Simulation summary

Formula; System; Theory; Remark; Energy of the 0/-1 charge transition level above the valence-band maximum of silicon [eV]
regular near-interface Si-Si bond in SiO2/Si(001) after N addition (model 3); located in Si, interface 1 at a distance of 1.6 Å; HSE06; "one site in one model; a metastable level; its rebonding leaves an atom further out short of a bond; this method missed its lab check"; 0.71